First-principles data

r²SCAN run on GdHg3 in P6_3/mmc, (10-10) facet (remark: on (10−10), N next to Gd, H to Gd and Hg) finished: NH3 dissociation barrier relative to the adsorbed molecule at the r2SCAN level = 1.42 eV, energy barrier for dissociating gaseous NH3 on the surface (r²SCAN) = 0.72 eV, r2SCAN final-state (FS) energy of NH3 split into neighbouring adsorbates = 0.18 eV, energy of the NH3 dissociation transition state with the r2SCAN functional = 0.723 eV
r²SCAN run on CGd3Hg in Pm-3m, (100) facet (remark: on the Gd2C side of (100), N next to Gd, H to C and Gd) finished: NH3 dissociation barrier relative to the adsorbed molecule at the r2SCAN level = 0.57 eV, energy of the NH3 dissociation transition state with the r2SCAN functional = -0.113 eV
r²SCAN run on ZrSn2 in P6222, (11-21) surface (remark: on (11−21), next to Zr) finished: NH3 dissociation barrier relative to the adsorbed molecule at the r2SCAN level = 1.15 eV, energy of the NH3 dissociation transition state with the r2SCAN functional = -0.135 eV
r²SCAN run on O15Sc16 in R-3m, (10-14) facet (remark: on the ScO side of (10−14), next to Sc) finished: NH3 dissociation barrier relative to the adsorbed molecule at the r2SCAN level = 0.61 eV, r2SCAN final-state (FS) energy of NH3 split into neighbouring adsorbates = -2.70 eV, energy of the NH3 dissociation transition state with the r2SCAN functional = -0.541 eV
r²SCAN run on CaCo2Ga3 in Cmcm, (100) facet (remark: on the CaGa side of (100), N next to Ca, H to Ca and Ga) finished: NH3 dissociation barrier relative to the adsorbed molecule at the r2SCAN level = 0.66 eV, energy of the NH3 dissociation transition state with the r2SCAN functional = -0.177 eV
r²SCAN run on Mg17AuAl11 in Cm, (001) surface (remark: on the first side of (001), next to Mg) finished: NH3 dissociation barrier relative to the adsorbed molecule at the r2SCAN level = 1.29 eV, energy barrier for dissociating gaseous NH3 on the surface (r²SCAN) = 0.41 eV, r2SCAN final-state (FS) energy of NH3 split into neighbouring adsorbates = -1.42 eV, energy of the NH3 dissociation transition state with the r2SCAN functional = 0.409 eV
r²SCAN run on Al12FeMn in Amm2, (111) facet (remark: on the first side of (111), N next to Al, H to Mn) finished: NH3 dissociation barrier relative to the adsorbed molecule at the r2SCAN level = 0.93 eV, r2SCAN final-state (FS) energy of NH3 split into neighbouring adsorbates = -1.68 eV, energy of the NH3 dissociation transition state with the r2SCAN functional = -0.114 eV
r²SCAN run on Co2MnGe in Fm-3m, (110) surface (remark: on (110), N next to Co and Mn, H to Co) finished: NH3 dissociation barrier relative to the adsorbed molecule at the r2SCAN level = 0.90 eV, energy barrier for dissociating gaseous NH3 on the surface (r²SCAN) = 0.13 eV, energy of the NH3 dissociation transition state with the r2SCAN functional = 0.133 eV
r²SCAN run on MoSiZr in Pnma, (210) facet (remark: on (210), N next to Mo and Zr, H to Mo) finished: NH3 dissociation barrier relative to the adsorbed molecule at the r2SCAN level = 0.74 eV, energy of the NH3 dissociation transition state with the r2SCAN functional = -0.433 eV
r²SCAN run on Zr3NbC2N2 in R-3m, (01-18) surface (remark: on (01−18), N next to Zr, H to N and Zr) finished: NH3 dissociation barrier relative to the adsorbed molecule at the r2SCAN level = 0.81 eV, energy of the NH3 dissociation transition state with the r2SCAN functional = -0.041 eV
r²SCAN run on P3SZr2 in P4mm, (001) facet (remark: on the P side of (001), N next to Zr, H to P) finished: NH3 dissociation barrier relative to the adsorbed molecule at the r2SCAN level = 1.47 eV, energy barrier for dissociating gaseous NH3 on the surface (r²SCAN) = 0.74 eV, r2SCAN final-state (FS) energy of NH3 split into neighbouring adsorbates = 0.49 eV, energy of the NH3 dissociation transition state with the r2SCAN functional = 0.742 eV
r²SCAN run on In3SrZn in I4mm, (112) facet (remark: on the Zn side of (112), N next to Sr, H to In, Sr and Zn) finished: NH3 dissociation barrier relative to the adsorbed molecule at the r2SCAN level = 1.69 eV, energy barrier for dissociating gaseous NH3 on the surface (r²SCAN) = 0.90 eV, energy of the NH3 dissociation transition state with the r2SCAN functional = 0.904 eV
r²SCAN run on La2Au3In5 in Cmc21, (132) surface (remark: on the In side of (132), N next to La, H to Au and La) finished: NH3 dissociation barrier relative to the adsorbed molecule at the r2SCAN level = 1.12 eV, energy barrier for dissociating gaseous NH3 on the surface (r²SCAN) = 0.08 eV, r2SCAN final-state (FS) energy of NH3 split into neighbouring adsorbates = -0.29 eV, energy of the NH3 dissociation transition state with the r2SCAN functional = 0.083 eV
r²SCAN run on Ba4O3 in R-3m, (0001) facet (remark: on (0001), next to Ba) finished: NH3 dissociation barrier relative to the adsorbed molecule at the r2SCAN level = 0.66 eV, r2SCAN final-state (FS) energy of NH3 split into neighbouring adsorbates = -2.29 eV, energy of the NH3 dissociation transition state with the r2SCAN functional = -0.154 eV
r²SCAN run on Y2Zn7Al in P-4m2, (112) surface (remark: on (112), N next to Y, H to Y and Zn) finished: NH3 dissociation barrier relative to the adsorbed molecule at the r2SCAN level = 1.17 eV, energy barrier for dissociating gaseous NH3 on the surface (r²SCAN) = 0.04 eV, energy of the NH3 dissociation transition state with the r2SCAN functional = 0.038 eV
r²SCAN run on CN2Ti6 in C2/m, (001) facet (remark: on (001), next to Ti) finished: NH3 dissociation barrier relative to the adsorbed molecule at the r2SCAN level = 0.31 eV, energy of the NH3 dissociation transition state with the r2SCAN functional = -0.878 eV, r2SCAN final-state (FS) energy of NH3 split into neighbouring adsorbates = -3.55 eV